Relaxed structures from a DFT study of Te substituting for Cu at the Σ9 (221)[1-10] symmetric tilt grain boundary in fcc Cu; one Te atom per 0.39 nm² of boundary, pulled along its normal at 0 K with the lateral lattice held, 80-site bicrystal 5.1 Å across at its narrowest with boundaries 12 Å apart

They can include metastable forms, forms that only their symmetry keeps from distorting, and reference structures, such as a clean host or a free molecule. Many lattices were held, and may come from another functional. Learned potentials proposed many of the starting structures, and made any amorphous part.

A periodic cell (78 Cu and 2 Te atoms), relaxed in RPBE with the lattice held, which leaves a tensile stress of 7.9 GPa along z:
80
Lattice="5.2044 0 0 2.6022 7.8066 0 0 0 29.567" pbc="T T T"
Cu 2.827 0.827 1.509
Cu 1.325 3.001 1.936
Cu 3.914 3.082 2.006
Cu 5.234 5.249 2.347
Cu 2.611 5.221 2.367
Cu 3.947 7.328 3.263
Cu 6.539 7.291 3.329
Cu 2.613 1.705 3.886
Cu 5.216 1.703 3.892
Cu 1.307 3.92 4.405
Cu 3.919 3.92 4.445
Cu 2.621 6.053 5.136
Cu 5.212 6.044 5.16
Cu 1.301 0.418 5.813
Cu 3.909 0.424 5.823
Cu 2.6 2.607 6.387
Cu 5.205 2.607 6.404
Cu 3.898 4.77 7.041
Cu 6.505 4.771 7.027
Cu 2.589 6.933 7.725
Cu 5.196 6.934 7.709
Cu 1.287 1.289 8.349
Cu 3.892 1.289 8.366
Cu 2.584 3.473 8.928
Cu 5.191 3.478 8.94
Cu 3.882 5.659 9.59
Cu 6.472 5.651 9.614
Cu 5.176 7.783 10.306
Cu 7.788 7.782 10.35
Cu 1.276 2.194 10.862
Cu 3.879 2.192 10.867
Cu 2.554 4.415 11.418
Cu 5.146 4.375 11.49
Cu 3.86 6.453 12.406
Cu 6.484 6.481 12.389
Cu 2.575 0.812 12.746
Cu 5.165 0.898 12.82
Cu 3.648 3.073 13.24
Te 1.518 2.158 14.92
Cu 2.627 7.042 14.963
Cu 5.257 7.19 15.04
Cu 3.947 5.623 16.876
Cu 6.546 5.692 16.855
Cu 5.277 3.18 17.145
Cu 1.334 0.487 17.166
Cu 3.935 0.52 17.24
Cu 2.688 3.179 17.156
Cu 2.643 6.719 18.902
Cu 5.235 6.702 18.923
Cu 3.954 4.207 19.114
Cu 6.56 4.26 19.121
Cu 2.624 1.669 19.293
Cu 5.224 1.673 19.273
Cu 3.923 7.806 20.939
Cu 6.532 7.791 20.959
Cu 2.63 5.325 21.141
Cu 5.225 5.295 21.153
Cu 1.309 2.803 21.332
Cu 3.913 2.804 21.343
Cu 2.611 1.099 22.985
Cu 5.215 1.1 22.997
Cu 3.902 6.414 23.176
Cu 6.496 6.385 23.188
Cu 2.594 3.918 23.369
Cu 5.203 3.902 23.389
Cu 3.9 2.233 25.036
Cu 1.3 2.23 25.055
Cu 2.567 7.449 25.207
Cu 5.172 7.502 25.214
Cu 3.892 5.006 25.406
Cu 6.483 4.989 25.426
Cu 2.589 3.383 27.091
Cu 1.247 0.724 27.183
Cu 3.836 0.722 27.172
Cu 5.191 3.413 27.164
Cu 2.581 6.018 27.472
Cu 5.18 6.086 27.452
Cu 3.871 4.523 29.287
Te 4.998 1.736 29.413
Cu 6.5 4.659 29.356

A periodic cell (78 Cu and 2 Te atoms), relaxed in RPBE with the lattice held, which leaves a tensile stress of 7.1 GPa along z:
80
Lattice="5.2044 0 0 2.6022 7.8066 0 0 0 28.4395" pbc="T T T"
Te 5.234 0.657 0.365
Cu 2.632 0.704 1.148
Cu 1.311 2.898 1.729
Cu 3.931 2.9 1.731
Cu 2.612 5.075 2.186
Cu 5.216 5.108 2.172
Cu 3.909 7.246 2.991
Cu 6.52 7.241 3
Cu 2.612 1.626 3.627
Cu 5.212 1.649 3.685
Cu 1.306 3.856 4.193
Cu 3.907 3.853 4.197
Cu 2.607 6.016 4.852
Cu 5.203 6.014 4.853
Cu 1.3 0.381 5.544
Cu 3.905 0.379 5.545
Cu 2.599 2.585 6.135
Cu 5.202 2.592 6.146
Cu 3.897 4.774 6.764
Cu 6.501 4.776 6.753
Cu 5.198 6.933 7.441
Cu 2.594 6.931 7.451
Cu 1.292 1.308 8.059
Cu 3.894 1.315 8.07
Cu 2.588 3.52 8.66
Cu 5.194 3.518 8.66
Cu 3.893 5.692 9.351
Cu 6.489 5.691 9.352
Cu 2.587 0.046 10.007
Cu 5.188 0.043 10.012
Cu 1.281 2.25 10.52
Cu 3.882 2.273 10.578
Cu 2.575 4.465 11.204
Cu 5.187 4.461 11.213
Cu 3.879 6.597 12.034
Cu 6.483 6.631 12.02
Cu 2.562 1 12.474
Cu 5.182 1.002 12.476
Cu 3.861 3.197 13.055
Te 1.259 3.238 13.842
Cu 2.591 7.064 14.395
Cu 5.19 7.066 14.4
Cu 3.888 5.521 16.102
Cu 6.492 5.52 16.096
Cu 2.598 3.023 16.31
Cu 5.181 3.026 16.318
Cu 1.29 0.46 16.449
Cu 3.892 0.473 16.442
Cu 2.586 6.617 18.088
Cu 5.193 6.621 18.091
Cu 3.889 4.133 18.289
Cu 6.495 4.156 18.312
Cu 2.597 1.644 18.481
Cu 5.198 1.644 18.484
Cu 3.891 7.759 20.091
Cu 6.495 7.763 20.097
Cu 2.598 5.286 20.317
Cu 5.192 5.277 20.312
Cu 1.296 2.803 20.527
Cu 3.901 2.801 20.533
Cu 2.59 1.1 22.113
Cu 5.195 1.098 22.119
Cu 3.903 6.432 22.333
Cu 6.497 6.423 22.329
Cu 2.598 3.946 22.549
Cu 5.202 3.949 22.555
Cu 1.294 2.257 24.16
Cu 3.895 2.257 24.164
Cu 2.6 7.552 24.334
Cu 5.206 7.575 24.356
Cu 3.9 5.087 24.555
Cu 6.508 5.091 24.559
Cu 2.599 3.426 26.204
Cu 5.201 3.441 26.196
Cu 1.311 0.876 26.327
Cu 3.894 0.878 26.338
Cu 5.205 6.186 26.545
Cu 2.602 6.188 26.551
Cu 3.903 4.64 28.245
Cu 6.502 4.642 28.251

A periodic cell (78 Cu and 2 Te atoms), relaxed in RPBE with the lattice held, which leaves a tensile stress of 6.9 GPa along z:
80
Lattice="5.2044 0 0 2.6022 7.8066 0 0 0 28.2515" pbc="T T T"
Te 5.227 0.563 0.388
Cu 2.624 0.719 1.08
Cu 1.307 2.889 1.702
Cu 3.927 2.89 1.702
Cu 2.611 5.068 2.158
Cu 5.215 5.095 2.15
Cu 3.909 7.245 2.945
Cu 6.516 7.241 2.95
Cu 2.61 1.621 3.588
Cu 5.211 1.647 3.649
Cu 3.905 3.849 4.165
Cu 1.306 3.852 4.161
Cu 2.606 6.015 4.808
Cu 5.202 6.014 4.806
Cu 1.299 0.377 5.503
Cu 3.905 0.376 5.502
Cu 2.599 2.582 6.094
Cu 5.202 2.591 6.105
Cu 3.898 4.774 6.72
Cu 6.501 4.776 6.711
Cu 2.595 6.928 7.408
Cu 5.199 6.93 7.398
Cu 1.292 1.309 8.01
Cu 3.895 1.317 8.022
Cu 2.59 3.523 8.616
Cu 5.196 3.521 8.616
Cu 3.895 5.69 9.314
Cu 6.491 5.689 9.313
Cu 2.59 0.052 9.95
Cu 5.19 0.047 9.954
Cu 1.284 2.252 10.469
Cu 3.885 2.278 10.531
Cu 2.582 4.461 11.171
Cu 5.186 4.458 11.177
Cu 3.883 6.612 11.962
Cu 6.486 6.635 11.955
Cu 2.568 1.008 12.414
Cu 5.188 1.011 12.413
Cu 3.871 3.171 13.05
Te 1.269 3.375 13.722
Cu 2.594 7.069 14.308
Cu 5.191 7.071 14.314
Cu 3.889 5.484 15.964
Cu 6.493 5.476 15.952
Cu 2.607 2.992 16.172
Cu 5.179 2.996 16.181
Cu 1.292 0.46 16.337
Cu 3.895 0.481 16.322
Cu 2.586 6.593 17.936
Cu 5.198 6.598 17.938
Cu 3.892 4.118 18.157
Cu 6.498 4.134 18.173
Cu 2.599 1.639 18.357
Cu 5.201 1.64 18.359
Cu 3.894 7.739 19.936
Cu 6.498 7.743 19.943
Cu 2.6 5.276 20.173
Cu 5.196 5.268 20.168
Cu 1.3 2.802 20.396
Cu 3.905 2.799 20.4
Cu 2.594 1.087 21.954
Cu 5.199 1.085 21.959
Cu 3.904 6.425 22.185
Cu 6.5 6.418 22.18
Cu 2.603 3.95 22.41
Cu 5.207 3.954 22.416
Cu 1.297 2.248 23.998
Cu 3.899 2.249 23.998
Cu 2.602 7.559 24.18
Cu 5.208 7.575 24.197
Cu 3.904 5.094 24.413
Cu 6.514 5.098 24.416
Cu 2.603 3.411 26.034
Cu 5.206 3.43 26.021
Cu 1.317 0.887 26.174
Cu 3.891 0.891 26.182
Cu 2.607 6.215 26.399
Cu 5.21 6.208 26.39
Cu 3.908 4.632 28.048
Cu 6.506 4.632 28.053
